Calculated properties

According to a mean-field microkinetic model on r2SCAN+rVV10//rev-vdW-DF2 (worse than guessing on published processes), thermal ALD of Ru on Ru(0001) from Ru(Me-amd)2(CO)2, then HI, then H2 (doses: 10 Pa for 2 s then 100 Pa for 10 s then 100 Pa for 10 s, with 5 s purges, Me-amd: N,N'-dimethylacetamidinate) (remark: this model missed its lab check; the model has no sink for the precursor's carbon, so any that stays limits growth; self-limited growth) has a net Ru gain per ALD cycle at a substrate temperature of 300 °C of 2.4 atoms/nm² and a net Ru gain per ALD cycle at a substrate temperature of 400 °C of 2.5 atoms/nm².